Simulation summary

Calculations on a Ta-for-Si substitution in 4H-silicon carbide [P6₃mc, No. 186] (Si_k site, net magnetic moment 1 μB when the charge is 0 and 2 μB when it is -1) with HISS (remark: this method missed its lab check) yield a trap level Et − Ev (0/1-) of 3.51 eV and a trap depth Ec − Et (0/1-) of 0.17 eV.
Calculations on a Se-for-N substitution in gallium nitride with DD-RSH-CAM + a hydrogenic model with r²SCAN's band mass (remark: this method missed its lab check) yield a trap level Et − Ev (1+/0) of 3.61 eV and a trap depth Ec − Et (1+/0) of 0.03 eV.
With DD-r²SCAN, we obtain for a N-for-O substitution paired with a vacant O site in monoclinic IGZO [P2/m, No. 10] (cation-ordered cell, minimum-energy defect configuration for every charge state) (remark: its two charges lie on unlike sites or axes; not checked against measurements) a trap level Et − Ev (1+/1-) of 3.47 eV, a pressure coefficient of the (+1/-1) transition level relative to the valence band maximum of -21 meV/GPa and a linear pressure coefficient of E_CBM − ε(+1/-1) of 44 meV/GPa.
Calculations on La on Zn's site in Zn2SnO4 [P4122] (on the 4c site with 4 O neighbours at a mean 1.99 Å) with HSE06 + a hydrogenic model with r²SCAN's band mass (remark: less sure for a partly filled d or f shell; the host's gap may be too narrow; this method missed its lab check) yield a trap level Et − Ev (1+/0) of 3.30 eV and a trap depth Ec − Et (1+/0) of 0.03 eV.